Computed values

According to DFT-HSE06, Ac₂SeCl₂ [No. 166] has a calculated energy gap including spin-orbit interaction of 0.00 eV.

According to DFT-HSE06, CaHfSb₂ (calcium hafnium antimonide) [No. 160] has a calculated energy gap including spin-orbit interaction of 0.00 eV.

According to r2SCAN+rVV10, Rb₂LiPuBr₅ (rubidium lithium plutonium bromide) [No. 36] has a calculated energy gap including spin-orbit interaction of 0.00 eV.

At the r2SCAN+rVV10 level, La₂IrCl (lanthanum iridium chloride) [No. 166] shows a calculated energy gap including spin-orbit interaction of 0.00 eV.

According to DFT-HSE06, La2SnSe [I41/amd] has a calculated energy gap including spin-orbit interaction of 0.00 eV.

At the DFT-r2SCAN level, the Cu-Au-Zn compound Cu₃Au₂Zn₃ [No. 47] shows a calculated energy gap including spin-orbit interaction of 0.00 eV.

At the DFT-HSE06 level, MgPt3O8 [R-3m] shows a calculated energy gap including spin-orbit interaction of 0.08 eV.

According to r2SCAN+rVV10, Co₂PdTe₆ (cobalt palladium telluride) [No. 162] has a calculated energy gap including spin-orbit interaction of 0.00 eV.

According to DFT-r2SCAN, HfZr2Rh3 [Immm] has a calculated energy gap including spin-orbit interaction of 0.00 eV.

At the DFT-r2SCAN level, the Ni-Ir-Zn compound NiIrZn [No. 107] shows a calculated energy gap including spin-orbit interaction of 0.00 eV.

According to DFT-r2SCAN, Ca₂Pt₆AlB (calcium platinum aluminum boride) [No. 166] has a calculated energy gap including spin-orbit interaction of 0.00 eV.

At the DFT-r2SCAN level, the Yb-Cu-Bi compound YbCuBi [No. 194] shows a calculated energy gap including spin-orbit interaction of 0.00 eV.

At the DFT-HSE06 level, Ag₂CuSb (silver copper antimonide) [No. 123] shows a calculated energy gap including spin-orbit interaction of 0.00 eV.

At the DFT-r2SCAN level, CrW₂TeO₁₂ [No. 1] shows a calculated energy gap including spin-orbit interaction of 2.02 eV.

According to DFT-r2SCAN, Co4Ni7Pt [P-1] has a calculated energy gap including spin-orbit interaction of 0.00 eV.

At the DFT-r2SCAN level, Pt₇InAs₂ (platinum indium arsenide) [No. 139] shows a calculated energy gap including spin-orbit interaction of 0.00 eV.